Simulation summary

DFT-LDA predicts that tetragonal NbTiO4 in I41md has a N(E) within ~0.4 eV of EF of 0.572 states/eV per atom. r2SCAN meta-GGA gives P at the O position (P_O) (4-fold site) in orthorhombic perovskite GaYO3 (substitution level 1/24) a calculated ε(lowest unoccupied) − ε(highest occupied) of 1.312 eV. HSE06 hybrid DFT predicts that Li at the Au position (Li_Au) in tetragonal SnAu2Mg in P4/mmm (substitution level 1/16) has a N(E) within ~0.4 eV of EF of 0.298 states/eV per atom. BEEF-vdW predicts that rhombohedral Co6Ru in R-3m has a N(E) within ~0.4 eV of EF of 1.239 states/eV per atom, a spin polarisation in the vicinity of the Fermi level of -48.45 % and a maximum spin magnetic moment on a single atom of 1.665 Bohr magnetons. DFT-LDA predicts that Ir substituting for Pt in Ca2PtSi in R3m (1 in 7) (remark: doubtful: it includes the strain energy of another functional's geometry) has a substitution energy of 0.74 eV. r2SCAN meta-GGA predicts that monoclinic B3PAsSb in Cm has an a of 11.38 Å, a unit-cell edge length b of 3.426 Å and a c-axis lattice parameter of 4.865 Å. HSE06 hybrid DFT predicts that trigonal Cu7Ni5 in P3m1 has a N(E) within ~0.4 eV of EF of 0.273 states/eV per atom, a spin polarisation in the vicinity of the Fermi level of -15.54 % and a maximum spin magnetic moment on a single atom of 1.140 Bohr magnetons. v2-sregTM gives Fe at the Ga position (Fe_Ga) in MAX-phase niobium gallium carbide (Fe doping level: 25%) a N(E) within ~0.4 eV of EF of 0.439 states/eV per atom, a spin polarisation in the vicinity of the Fermi level of -3.29 %, a total spin magnetic moment of the cell of 1.353 Bohr magnetons and a maximum spin magnetic moment on a single atom of 1.770 Bohr magnetons. r2SCAN meta-GGA gives the (100) surface of RbCuCl3 in I4/mmm (10.2 Å film) (remark: doubtful: the k-mesh, or the interpolation on it, may be too coarse) a work function Φ of 6.28 eV. HSE06 hybrid DFT gives Te at the S position (Te_S) (site 5 of 5) in trigonal Zn5HgS5Se in P3m1 (substitution level 1/20) (remark: doubtful: it includes the strain energy of another functional's geometry) a substitution energy of 1.03 eV. rVV10 predicts that Te at the Br position (Te_Br) (next to 2 Mg and 1 Ni) in monoclinic NiMg2Br6 in C2/m (substitution level 1/18) has a calculated maximum gap around the Fermi energy of 1.934 eV and a calculated ε(lowest unoccupied) − ε(highest occupied) of 0.146 eV. r²SCAN+rVV10 gives orthorhombic CoZr2Si (010) in Pmc21 (15.9 Å thick film) a N(E) within ~0.2 eV of EF of 0.998 states/eV per atom. GGA-PBEsol predicts that monoclinic CoFeSb4 (110) in P2/m (5.6 Å thick film) has a magnetization M of 0.00 μB per atom. PET-OMat-S (machine-learned potential) predicts that Ti at the Hf position (Ti_Hf) in a sheet of ordered Hf0.5Zr0.5STe (substitution level 1/6) has a substitution energy of 0.61 eV. HISS gives the (010) surface of Tl2PdClBr3 in Amm2 (15.2 Å film) an ionization potential (IP) of 6.15 eV. GGA-PBEsol predicts that Ge at the Ga position (Ge_Ga) in a sheet of GaHgTeI (substitution level 1/9) (remark: doubtful) has a total spin magnetic moment of the cell of 0.500 Bohr magnetons and a maximum spin magnetic moment on a single atom of 0.055 Bohr magnetons. r²SCAN+rVV10 gives trigonal BiSnCuCo in P3m1 a formation enthalpy of 0.15 eV atom⁻¹. HSE06 hybrid DFT predicts that NaHCl2 in C2/m has a V/N of 23.6 Å³/atom. GGA-PBEsol predicts that tetragonal FePdOTe (101) in P4/nmm (3.5 Å thick film) (remark: doubtful: the cells may differ in a second way, such as a distortion that only some of them made, so their differences needn't come from the stated change) has a mean distance to the closest neighbouring atom of 2.201 Å. GGA-PBEsol predicts that cubic Y4PoTe3 in Pm-3m (remark: doubtful: the cell and its end members may not have kept one structure) has a formation energy referenced to the Fm-3m phases of YPo and YTe of 8.009 meV/atom. r²SCAN+D3(BJ) predicts that As substituting for Te in Mg2Cd2S3Te in R3m (1 in 4) (remark: doubtful: the moment doesn't fit the electron count, so bands are partly filled on this k-mesh) has a total spin magnetic moment of the cell of 0.778 Bohr magnetons and a maximum spin magnetic moment on a single atom of 0.297 Bohr magnetons. GGA-PBEsol predicts that cubic SnPdBa in P213 has a V/N of 29.6 Å³/atom. HSE06 hybrid DFT predicts that a freestanding sheet of In2SSe2 has an a of 3.989 Å, a unit-cell edge length b of 6.871 Å and a thickness t measured between outermost atomic centres of 7.778 Å. GGA-PBEsol predicts that La2PdAgGe2 in P-6m2 has a N(E) within ~0.4 eV of EF of 0.731 states/eV per atom.